- amorphous InGaZnO4 (cooled at 270 K/ps), O atom (neighbours Ga at 1.93 Å (which has 4 O), Ga at 2.00 Å (6 O), In at 2.23 Å (5 O), In at 2.55 Å (5 O); 2.48 Å from the defect) at an O vacancy (charge 0; the missing O was bonded to 1 In, 1 Ga and 2 Zn; nearest metals Zn at 1.8 Å, Ga at 1.9 Å, In at 2.0 Å, Zn at 2.5 Å and Zn at 3.7 Å): r2SCAN ΔSCF (remark: not checked against measurements; a learned potential made the glass) core-level O 1s binding-energy shift (relative to its element's mean in the defect-free film) -0.44 eV
- clean C54 TiSi2(001) surface, O atom (bonded to H and C, and to Ti of the surface) of intact adsorbed HCOOH, coverage 0.64 per nm²: r2SCAN ΔSCF on r2SCAN+rVV10 geometries (remark: not checked against measurements; the thin slab distorts; the surface is metastable, as it has a lower form) core-level O 1s binding-energy shift (relative to O bonded to H and C in gaseous HCOOH, after adding the adsorbate-free surface's work function) -3.01 eV, initial-state part of the O 1s shift (relative to O bonded to H and C in gaseous HCOOH, after adding the adsorbate-free surface's work function) 0.19 eV, final-state (screening) part of the O 1s shift (relative to O bonded to H and C in gaseous HCOOH, after adding the adsorbate-free surface's work function) -3.20 eV
- low quartz (O2Si), potassium–germanium complex (K(i)–Ge(Si)), charge +1, atom: O with 1 Si at 1.63 Å, 1 Ge at 1.75 Å and 1 K at 2.86 Å, 1.8 Å from the defect: r2SCAN ΔSCF (remark: such values missed their lab check) core-level O 1s binding-energy shift (relative to the perfect crystal) 0.76 eV, initial-state part of the O 1s shift (relative to the perfect crystal) 1.20 eV, final-state (screening) part of the O 1s shift (relative to the perfect crystal) -0.44 eV
- amorphous In-Ga oxide (In:Ga = 1:2), O atom (neighbours Ga at 1.98 Å (which has 5 O), In at 2.13 Å (5 O), Ga at 2.14 Å (6 O), In at 2.22 Å (6 O)), defect-free, quenched sample 2: LAK ΔSCF on r2SCAN geometries (remark: not checked against measurements; a learned potential made the glass) core-level O 1s binding-energy shift (relative to its element's mean in the defect-free film) -0.01 eV
- amorphous oxide with a metal composition of In:Ga:Zn = 10:1:1, O atom (neighbours Zn at 2.01 Å (which has 5 O), In at 2.12 Å (5 O), In at 2.19 Å (6 O), In at 2.24 Å (6 O); 2.55 Å from the defect) at an O vacancy holding one H (charge +1; as H on metal; the missing O was bonded to 4 In; nearest metals In at 2.0 Å, In at 2.3 Å, In at 2.6 Å, In at 2.7 Å and Ga at 3.4 Å): r2SCAN ΔSCF (remark: not checked against measurements; a learned potential made the glass; without the cell's charged background, about 0.2 eV higher per unit of positive charge) core-level O 1s binding-energy shift (relative to its element's mean in the defect-free film) -0.11 eV
- amorphous oxide with a metal composition of In:Ga:Zn = 1:3:6, O atom (of a hydroxyl; neighbours Ga at 1.97 Å (which has 4 O), Zn at 2.09 Å (4 O), In at 2.52 Å (4 O); H at 0.999 Å; 1.0 Å from the defect) at interstitial H (charge -1; as a hydroxyl; nearest metals Ga at 2.4 Å, Zn at 2.6 Å, In at 2.7 Å, In at 2.7 Å and Zn at 3.0 Å): LAK ΔSCF on r2SCAN geometries (remark: a learned potential made the glass; metals trap two of the electrons, and in HSE06 such forms are almost never as stable as charge +1; without the cell's charged background, about 0.2 eV higher per unit of positive charge) core-level O 1s binding-energy shift (relative to its element's mean in the defect-free film) 1.49 eV
- bare W(110) slab, O atom (in CO; bonded to C, and to W of the surface) of the adsorbed product of the step Ru(dmbd)(CO)3 → Ru(dmbd)(CO)2* + CO* (dmbd = 2,3-dimethylbutadiene), coverage 0.88 per nm²: r2SCAN ΔSCF on r2SCAN+rVV10 geometries (remark: not checked against measurements; the product may have lower forms) core-level O 1s binding-energy shift (relative to O bonded to C in gaseous Ru(dmbd)(CO)3, after adding the adsorbate-free surface's work function) -3.18 eV, initial-state part of the O 1s shift (relative to O bonded to C in gaseous Ru(dmbd)(CO)3, after adding the adsorbate-free surface's work function) -0.03 eV, final-state (screening) part of the O 1s shift (relative to O bonded to C in gaseous Ru(dmbd)(CO)3, after adding the adsorbate-free surface's work function) -3.15 eV
- amorphous oxide with a metal composition of In:Ga:Zn = 1:2:1, O atom (neighbours Ga at 1.93 Å (which has 4 O), In at 2.18 Å (5 O), In at 2.24 Å (6 O), In at 2.24 Å (5 O); 2.46 Å from the defect) at an O vacancy holding one H (charge +1; as H on metal; the missing O was bonded to 1 In, 2 Ga and 1 Zn; nearest metals Ga at 1.8 Å, In at 2.0 Å, Ga at 2.5 Å, Zn at 2.6 Å and Ga at 3.7 Å): LAK ΔSCF on r2SCAN geometries (remark: not checked against measurements; a learned potential made the glass; without the cell's charged background, about 0.2 eV higher per unit of positive charge) core-level O 1s binding-energy shift (relative to its element's mean in the defect-free film) 0.94 eV
- orthorhombic Hf0.5Zr0.5O2 between W(001) electrodes, O atom (bonded to 2 Hf at 2.03 to 2.08 Å and 1 W at 2.04 Å; 2.1 Å into the orthorhombic Hf0.5Zr0.5O2 from the electrode's outer plane that the polarization points towards) in a stack: LAK ΔSCF on r2SCAN geometries (remark: atoms' shifts narrowly missed their lab check; one small model of the interface; the shift's zero is unsure by a few tenths of an eV) core-level O 1s binding-energy shift (relative to the mean line 3 to 5.5 Å from the metal in the orthorhombic Hf0.5Zr0.5O2) -0.22 eV
- fluorinated monoclinic HfO2(-111) surface (18.3 F/nm²), O atom (bonded to H and C; donating an H bond to F) of intact adsorbed acetylacetone (enol), coverage 0.76 per nm²: r2SCAN ΔSCF on r2SCAN+rVV10 geometries (remark: not checked against measurements; the surface is metastable, as it has a lower form; a bond of the surface opens) core-level O 1s binding-energy shift (relative to O bonded to H and C in gaseous Hacac) 2.22 eV, initial-state part of the O 1s shift (relative to O bonded to H and C in gaseous Hacac) 3.25 eV, final-state (screening) part of the O 1s shift (relative to O bonded to H and C in gaseous Hacac) -1.03 eV
- β-Si3N4(0001) surface with 6.0 NH2 and 6.0 NH groups per nm², O atom (in a molecule with no bond to the surface; bonded to H and C; donating an H bond to N) of intact adsorbed acetic acid, coverage 0.67 per nm²: PBEsol ΔSCF on r2SCAN+rVV10 geometries (remark: not checked against measurements) core-level O 1s binding-energy shift (relative to O bonded to H and C in gaseous AcOH) -3.38 eV
- In2O3 with an amorphous structure, O atom (neighbours In at 2.08 Å (which has 6 O), In at 2.13 Å (6 O), In at 2.27 Å (5 O), In at 2.29 Å (6 O)), defect-free, quenched sample 4: LAK ΔSCF on r2SCAN geometries (remark: not checked against measurements; a learned potential made the glass) core-level O 1s binding-energy shift (relative to its element's mean in the defect-free film) 0.17 eV
- rutile SnO2 [P42/mnm], Zn on Sn's site next to a vacancy of O, charge 0, atom: O with 2 Sn at 2.00 to 2.02 Å and 1 Zn at 2.10 Å, 2.1 Å from the defect: PBEsol ΔSCF on r2SCAN geometries (remark: such values missed their lab check) core-level O 1s binding-energy shift (relative to the perfect crystal) -0.80 eV
- (100)-oriented orthorhombic Hf0.5Zr0.5O2 on amorphous SiO2, mean line of the regular O atoms inside the amorphous SiO2 in a stack: PBEsol ΔSCF on HSE06 geometries (remark: one small model of the interface; the alloy is an ordered stand-in; includes this model's interface dipole) core-level O 1s binding-energy shift (relative to the mean line inside the orthorhombic Hf0.5Zr0.5O2) 1.84 eV
- monoclinic O2Zr, sulfur replacing oxygen (S(O)), charge 0, on the O site with 3 Zr at 2.05 to 2.16 Å, atom: O with 4 Zr at 2.10 to 2.27 Å, 4.3 Å from the defect: PBEsol ΔSCF on r2SCAN geometries (remark: such values missed their lab check) core-level O 1s binding-energy shift (relative to the same site in the perfect crystal) 0.26 eV, core-level O 1s binding-energy shift (relative to the mean over O's sites in the perfect crystal) 0.48 eV
- amorphous In-Ga-Zn oxide (In:Ga:Zn = 1:3:2), O atom (of a hydroxyl; neighbours Ga at 1.99 Å (which has 5 O), Ga at 2.00 Å (4 O), In at 2.44 Å (6 O); H at 0.970 Å; 0.97 Å from the defect) at interstitial H (charge +1; as a hydroxyl; nearest metals Ga at 2.5 Å, Ga at 2.6 Å, In at 2.9 Å, In at 3.3 Å and Zn at 3.5 Å): r2SCAN ΔSCF (remark: a learned potential made the glass; without the cell's charged background, about 0.2 eV higher per unit of positive charge) core-level O 1s binding-energy shift (relative to its element's mean in the defect-free film) 2.30 eV
- TiN(001)/amorphous HfO2/TiN(001) with an excess of 5.2 O atoms nm⁻², O atom (bonded to 3 Hf at 1.98 to 2.31 Å; 4.9 Å from the defect's centre; 4.4 Å into the amorphous HfO2 from the electrode's outer plane) at an O vacancy (4.2 Å into the amorphous HfO2 from the electrode's outer plane) in a stack: PBEsol ΔSCF on r2SCAN geometries (remark: atoms' shifts narrowly missed their lab check; one small model of the interface; the stack has a lower, rebuilt form; includes a wider rearrangement of the stack; the shift's zero is unsure by a few tenths of an eV) core-level O 1s binding-energy shift (relative to the mean line 3 to 5.5 Å from the metal in the amorphous HfO2 without the defect) 0.47 eV, initial-state part of the O 1s shift (relative to the mean line 3 to 5.5 Å from the metal in the amorphous HfO2 without the defect) 0.50 eV, final-state (screening) part of the O 1s shift (relative to the mean line 3 to 5.5 Å from the metal in the amorphous HfO2 without the defect) -0.03 eV
- amorphous Al2O3 film with TiN(001) top and bottom electrodes, O atom (bonded to 3 Al at 1.76 to 1.92 Å; 4.1 Å into the amorphous Al2O3 from the electrode's outer plane) in a stack: PBEsol ΔSCF on r2SCAN geometries (remark: atoms' shifts narrowly missed their lab check; one small model of the interface; the stack has a lower, rebuilt form; the shift's zero is unsure by a few tenths of an eV) core-level O 1s binding-energy shift (relative to the mean line 3 to 5.5 Å from the metal in the amorphous Al2O3) -0.46 eV, initial-state part of the O 1s shift (relative to the mean line 3 to 5.5 Å from the metal in the amorphous Al2O3) -0.33 eV, final-state (screening) part of the O 1s shift (relative to the mean line 3 to 5.5 Å from the metal in the amorphous Al2O3) -0.13 eV
- amorphous Al2O3 on amorphous InGa3Zn2O8, O atom (bonded to 2 Ga at 1.91 to 1.93 Å and 1 Zn at 1.98 Å; 4.2 Å into the amorphous InGa3Zn2O8 from the interface) in a stack: PBEsol ΔSCF on HSE06 geometries (remark: atoms' shifts narrowly missed their lab check; one small model of the interface) core-level O 1s binding-energy shift (relative to the mean line inside the amorphous InGa3Zn2O8) 0.72 eV, initial-state part of the O 1s shift (relative to the mean line inside the amorphous InGa3Zn2O8) 0.77 eV, final-state (screening) part of the O 1s shift (relative to the mean line inside the amorphous InGa3Zn2O8) -0.05 eV
- amorphous oxide with a metal composition of In:Ga:Zn = 1:1:2, O atom (neighbours Ga at 1.91 Å (which has 4 O), Zn at 2.01 Å (4 O), Zn at 2.06 Å (3 O), In at 2.19 Å (4 O); 2.62 Å from the defect) at an O vacancy holding one H (charge +1; as H on metal; the missing O was bonded to 2 In and 2 Zn; nearest metals Zn at 1.8 Å, In at 2.1 Å, In at 2.3 Å, Zn at 2.5 Å and In at 3.1 Å): r2SCAN ΔSCF (remark: not checked against measurements; a learned potential made the glass; without the cell's charged background, about 0.2 eV higher per unit of positive charge) core-level O 1s binding-energy shift (relative to its element's mean in the defect-free film) 0.75 eV
- alpha-Al2O3 [R-3c], Ni on Al's site, charge +1, atom: O with 3 Al at 1.88 to 2.00 Å and 1 Ni at 1.90 Å, 1.9 Å from the defect: r2SCAN ΔSCF (remark: such values missed their lab check) core-level O 1s binding-energy shift (relative to the perfect crystal) 0.54 eV, initial-state part of the O 1s shift (relative to the perfect crystal) 1.52 eV, final-state (screening) part of the O 1s shift (relative to the perfect crystal) -0.98 eV
- HfO4Zr [Pc], vacancy–tungsten complex (V(Hf)–W(Hf)), polar orthorhombic phase, Hf and Zr in alternate (001) planes, charge -2, atom: O with 2 Zr at 2.06 to 2.09 Å and 1 Hf at 2.12 Å, 2.3 Å from the defect: r2SCAN ΔSCF (remark: such values missed their lab check) core-level O 1s binding-energy shift (relative to the same site in the perfect crystal) -1.08 eV, core-level O 1s binding-energy shift (relative to the mean over O's sites in the perfect crystal) -0.87 eV, initial-state part of the O 1s shift (relative to the same site in the perfect crystal) -0.97 eV, final-state (screening) part of the O 1s shift (relative to the same site in the perfect crystal) -0.11 eV
- Al2O3/Al0.25Ga0.75N(0001), O atom (bonded to 3 Al at 1.72 to 1.93 Å; 3.0 Å from the defect's centre; 5.4 Å into the amorphous Al2O3 from the interface at the Ga face (0001) of Al0.25Ga0.75N) at an O vacancy (charge +2; 4.8 Å into the amorphous Al2O3 from the interface at the Ga face (0001) of Al0.25Ga0.75N) in a stack: HSE06 ΔSCF (remark: atoms' shifts narrowly missed their lab check; one small model of the interface; the glass has partly ordered; includes a wider rearrangement of the stack) core-level O 1s binding-energy shift (relative to the same atom without the defect) 1.36 eV
- anatase (O2Ti), vacancy–fluorine complex (V(Ti)–F(O)), charge -3, atom: O with 2 Ti at 1.80 to 1.84 Å, 2.0 Å from the defect: HSE06 ΔSCF on r2SCAN geometries (remark: such values missed their lab check) core-level O 1s binding-energy shift (relative to the perfect crystal) -0.51 eV